hydroxylated m-HfO2(-111) with terminal and bridging OH coverages of 2.3 and 2.3 nm⁻², surface Hf atom (bonded to 6 O, and to Cl of the adsorbate; 1.5 Å below the adsorbate-free surface's top heavy atom; one of 2 alike) beside reacted SiMeCl3 (split into CH3Cl2Si (on Hf and O) and Cl (on Hf)), adsorbed at an areal density of 0.76/nm² by r2SCAN+rVV10 (remark: other products may be lower) => shortest Hf–O bond length 1.99 Å, largest bonded Hf–O distance 2.43 Å, substrate–adsorbate bond distance d(Hf–Cl) 2.49 Å